We ran rev-vdW-DF2 on a single Re adatom on bare NiSi(010), in the setting Pnma, whose b is the shortest axis (remark: the same calculation in r2SCAN+rVV10 missed its lab check on barriers; probably depends on the cell's size; the thin slab distorts; the surface is metastable, as it has a lower form) and found that its ΔE$_{hop}$, easy direction is 2.523 eV.
We ran GGA-PBEsol on a single Al adatom on Cu(100) under 1.5% of biaxial tension (remark: not checked against measurements) and found that its ΔE$_{hop}$, easy direction is 0.561 eV and its adatom–surface atom exchange barrier, E$_{ex}$ is 0.626 eV.